First-principles data

Ag1 Ta1 Zr1 (100) (#129) (8.5 Å thick film) was studied in r2SCAN meta-GGA, where its density of states within about 0.2 eV of the Fermi level equals 0.860 states/eV per atom.
Pt2 Sn1 Sr2 (010) (#15) (8.9 Å thick film) was studied in r2SCAN+SOC (remark: doubtful: it includes the strain energy of another functional's geometry), where its surface energy equals 1.03 J/m2.
A neutral platinum-on-silicon antisite (Pt_Si) (9-fold site) in Ni1 Pt2 Si4 (#166) (28-atom simulation cell) was studied in r2SCAN meta-GGA, where its density of states within about 0.4 eV of the Fermi level equals 0.335 states/eV per atom.
C1 La5 S4 (110) (#87) (19.3 Å thick film) was studied in r2SCAN meta-GGA, where its mean distance to the nearest neighbour equals 2.775 Å, its distance between the film's outermost nuclei equals 18.15 Å and its shortest distance between two atoms equals 2.424 Å.